intermetallic Sc2Mn3Fe in P6_3/mmc | DFT-HSE06 | density of states within about 0.4 eV of the Fermi energy: 0.618 states/eV per atom | spin polarization near EF: -24.63 % | maximum local spin moment: 2.648 Bohr magnetons